Computed values

formula, system, theory, remark, result
*CF₂ → *CF + *F over Rh(100), -, rev-vdW-DF2, this method missed its lab check, activation barrier relative to the adsorbed reactant 0.31 eV
NH₃* → NH₂* + H* on Cp-precovered Ir(111) (1.2 Cp/nm²), cell cross-section 1.61 nm^2, rev-vdW-DF2, this method missed its lab check on clean surfaces' barriers, activation barrier relative to the adsorbed reactant 1.24 eV; activation barrier for the back reaction starting from separately adsorbed products 0.99 eV